DFT results

With r2SCAN on HSE06 geometries, we obtain for Al on Ga's site next to a vacancy of Ga in beta-Ga2O3 (space group C2/m) (charge -1, spin 1, on the Ga site with 4 O at a mean 1.84 Å and the Ga site with 4 O at a mean 1.84 Å, about C2h symmetry, nucleus: Ga with 6 O at 1.92 to 2.09 Å, 1.97 Å from the atom with the most spin, mean of 4 alike) (remark: the isotropic part lacks core polarization; in a test radical the isotropic part was over 25% off the all-electron value) a Fermi contact term for ⁶⁹Ga of -46.0 MHz and a ⁶⁹Ga anisotropic hyperfine parameter b (A∥ = a + 2b) of -0.23 MHz. Calculations on the H$_{\mathrm{i}}$–Fe$_{\mathrm{Ga}}$ pair in wurtzite GaN (charge +1, spin 5/2, about C3v symmetry, nucleus: Ga with 4 N at 1.93 to 2.08 Å, 4.29 Å from the atom with the most spin) with PBEsol on HSE06 geometries (remark: the isotropic part lacks core polarization) yield a Fermi contact term for ⁶⁹Ga of 17.4 MHz and a ⁶⁹Ga anisotropic hyperfine parameter b (A∥ = a + 2b) of 2.56 MHz. With HSE06, we obtain for a Re$_{\mathrm{Ga}}$ center in ZnGaInO$_{4}$ (space group P2/m) (Ga and Zn ordered in rows, charge +3, spin 1/2, about Cs symmetry, nucleus: Ga with 4 O at 1.84 to 1.93 Å, 3.29 Å from the atom with the most spin) (remark: the isotropic part lacks core polarization) a Fermi contact term for ⁶⁹Ga of 63.6 MHz and a ⁶⁹Ga anisotropic hyperfine parameter b (A∥ = a + 2b) of 3.47 MHz.